DFT results

Al7BN8 [Cm], interstitial Mg, an ordered alloy by HSE06 hybrid DFT → distance from the Mg atom to its nearest neighbour, N (charge +2) 1.91 Å
ordered Sc₀.₁₂₅Al₀.₈₇₅N [No. 8], Mg_Al defect, ordered-alloy cell, site 2a, N coordination number 4, mean interatomic distance to these N atoms 1.91 Å by HSE06 hybrid DFT → distance from the Mg atom to its nearest neighbour, N (charge 0) 2.01 Å, displacement of the Mg atom from the lattice site (charge 0) 0.13 Å